Computed values

With r2SCAN meta-GGA, we obtain for an O atom (bonded to 2 In, 1 Ga and 1 Zn; 3.64 Å from the defect) at interstitial H (charge -1; as a hydroxyl; nearest metals Zn at 2.4 Å, Ga at 2.4 Å, Ga at 2.5 Å, Ga at 2.6 Å and In at 2.7 Å) in a-InGaZnO₄ (low density, 5.53 g/cc) (remark: not checked against measurements; a learned potential made the glass; metals trap two of the electrons, and in HSE06 such forms are almost never as stable as charge +1; includes a lasting rearrangement of the glass; without the cell's charged background, about 0.2 eV higher per unit of positive charge; with the core hole its sign may differ) an initial-state O 1s binding-energy shift (relative to its element's mean in the defect-free film) of 0.54 eV and an initial-state O 1s binding-energy shift (relative to the same atom without the defect) of -0.16 eV.